Calculated properties

[PBEsol] low-cristobalite SiO2(101) (single-silanol coverage: 4.9 nm⁻²), band of the O-H stretch of weakly hydrogen-bonded OH bonded to Si (the higher in wavenumber of 2 such; one mode per cell) at the reacting site before the step Hf-O-H* + AlMe3 → Hf-O-AlMe2* + CH4 (earlier: HfCl4 binds at O-H and loses Cl as HCl, then H2O replaces the grafted group's Cl with OH, releasing HCl (three times)), A_cell = 1.6 nm²: average interatomic distance in the bonds that stretch = 0.978 Å